{"compound": "ZrN", "space_group": "Fm3̄m", "system": "Bi dissolved, element-rich limits at μ_i = μ_i(pure element) or where a vacancy formation energy reaches zero, other compounds neglected", "method": "r2SCAN", "remark": "this method missed its lab check", "equilibrium activation energy for diffusion by the Zr vacancy mechanism, relative to its most stable site (Zr-rich limit) [eV]": 6.15, "Q (V_N mechanism, equilibrium, Zr-rich, from the most stable site) [eV]": 3.50, "Q (V_Zr mechanism, equilibrium, N-rich, from the most stable site) [eV]": 3.93, "equilibrium activation energy for diffusion by the N vacancy mechanism, relative to its most stable site (N-rich limit) [eV]": 10.15}
{"compound": "ZrSi₂", "space_group": "Cmcm", "system": "V dissolved, element-rich limits at μ_i = μ_i(pure element) or where a vacancy formation energy reaches zero, other compounds neglected", "method": "optB86b-vdW on r²SCAN geometries", "remark": "the same calculation in r2SCAN missed its lab check; this route is in doubt", "equilibrium activation energy for diffusion by the Zr vacancy mechanism, relative to its most stable site (Zr-rich limit) [eV]": 9.34, "Q (V_Zr mechanism, equilibrium, Si-rich, from the most stable site) [eV]": 5.65}